N vacancy near the interface of SiO2 on Si3N4 (model 2), 0.0 angstroms inside the Si₃N₄ (amorphous) from interface 1 by r2SCAN meta-GGA (remark: one site in one model; the same calculation in HSE06 missed its lab check) -> E_t − E_v (0/-1), a-Si₃N₄ 2.17 eV